Calculated properties

Crystal & Symmetry & Theory & Strongest IR peak position [cm⁻¹] & Maximum IR mode intensity [km/mol] & sum of IR intensities [km/mol] & ω_LO,max [cm⁻¹] \\
\hline
trigonal YCrIrO6 & P-31c & r²SCAN+U and HSE06 & 570 & 3141 & 10169 & 715 \\
MgGeTeO6 & P-31c & DFT (r2SCAN) & 543 & 2112 & 5749 & 766 \\